Computed values

compound  space group  system  functional  remark  result
CoAl  Pm-3m  in tension along [211], other stresses relaxed  r²SCAN  run without spin, though a magnetic state lies lower at the highest stress  smallest cobalt–cobalt separation at maximum stress between atoms that were neighbours at zero strain 2.75 angstrom; maximum Co-Co distance at maximum stress among pairs that are neighbors at zero strain 3.28 angstrom; smallest aluminum–aluminum separation at maximum stress between atoms that were neighbours at zero strain 2.75 angstrom; maximum Al-Al distance at maximum stress among pairs that are neighbors at zero strain 3.28 angstrom; smallest cobalt–aluminum separation at maximum stress between atoms that were neighbours at zero strain 2.43 angstrom; max. Co-Al interatomic distance at max. stress (zero-strain neighbor list) 2.75 angstrom
Co  P63/mmc  stretched along [0001] with all other stress components relaxed to a constant 2 GPa hydrostatic tension, stress and strain in excess of their hydrostatic values  GGA-PBEsol  past the first instability in PBEsol  smallest cobalt–cobalt separation at maximum stress between atoms that were neighbours at zero strain 2.39 angstrom; maximum Co-Co distance at maximum stress among pairs that are neighbors at zero strain 2.84 angstrom